Simulation summary

P hopping along Si⁰-Si¹⁺-O at a thick Si(001)/SiO2 interface, model D (entry 38: Si-Si 2.33 Å, Si-O-Si 145°) at -3.0% strain by PET-MAD (a learned potential) → defect formation energy relative to the atom in c-Si 3.18 eV, site energy difference (final site minus initial site) -0.309 eV
C hopping along Si³⁺-O-Ge(for Si⁴⁺) at a Si(110)/SiO2 interface, model A (across 1: Si-O-Si 125°) at -0.1% strain by PET-MAD (a learned potential) → defect formation energy relative to the atom in c-Si 2.19 eV, site energy difference (final site minus initial site) 1.10 eV
Si hopping along Si⁰-Si¹⁺-O at a Si(111)/SiO2 interface, model A (entry 19: Si-Si 2.30 Å, Si-O-Si 135°) by PET-MAD (a learned potential) → defect formation energy relative to the atom in c-Si 2.79 eV, migration energy 0.0551 eV
strained Si(111)/SiO$_2$ interface model A (ε = -7.0%) with As hopping via Si³⁺-O-Si³⁺ (site 14, θ(Si-O-Si) = 136°) by HSE → defect formation energy relative to the atom in c-Si 4.03 eV, migration energy 0.521 eV